At the harmonic transition-state theory on rev-vdW-DF2 level, CH3OH* → CH3O* + H* on Ru(0001) with 3.1 Me-amd per nm² (1.59 nm² cell, Me-amd: N,N'-dimethylacetamidinate) (remark: this method missed its lab check on clean surfaces' barriers) shows a log10(k_f/s⁻¹) at 200 °C of 5.4, a log10(k_f/s⁻¹) at 300 °C of 6.3, a log10(k_f/s⁻¹) at 400 °C of 7.0, a log10 k_b (s⁻¹ per site, unit coverages) at 300 °C of 4.1 and a log10 of the reactive sticking coefficient at 300 °C, neglecting site blocking by the layer of -6.7.
According to harmonic transition-state theory on r²SCAN+rVV10//rev-vdW-DF2, the reaction C6H6* → cyclo[CCHCHCHCHCH]* + H* on Mo/Si-terminated tetragonal MoSi2(110) (remark: the same calculation in rev-vdW-DF2 missed its lab check on barriers) has a log10(k_f/s⁻¹) at 200 °C of 5.1, a log10(k_f/s⁻¹) at 300 °C of 6.2, a log10(k_f/s⁻¹) at 400 °C of 7.0, a log10 k_b (s⁻¹ per site, unit coverages) at 300 °C of 6.4 and a log10 of the probability of reaction per surface impingement from the gas at 300 °C of -2.5.
At the harmonic transition-state theory on RPBE//rev-vdW-DF2 level, the reaction Al(CH3)2(Cp)* → Al(CH3)(Cp)* + CH3* on Al/Rh-terminated RhAl(110) (remark: an adsorbate's ring lies on the surface, and has nearly left its metal) shows a log10(k_f/s⁻¹) at 200 °C of 11.3, a log10(k_f/s⁻¹) at 300 °C of 11.6, a log10(k_f/s⁻¹) at 400 °C of 11.8 and a log10 k_b (s⁻¹ per site, unit coverages) at 300 °C of 8.9.
At the harmonic transition-state theory on r²SCAN+rVV10//rev-vdW-DF2 level, H transfer from adsorbed CH3CH(CH3)NCH2 to the Ni/Si-terminated NiSi(010) surface (unit cell with b < a < c) to give CH3CH(CH3)NCH* and H* (remark: the same calculation in rev-vdW-DF2 missed its lab check on barriers) shows a log10(k_f/s⁻¹) at 200 °C of 2.5, a log10(k_f/s⁻¹) at 300 °C of 4.4, a log10(k_f/s⁻¹) at 400 °C of 5.7, a log10 k_b (s⁻¹ per site, unit coverages) at 300 °C of 5.0 and a log10 of the probability of reaction per surface impingement from the gas at 300 °C of 0.0.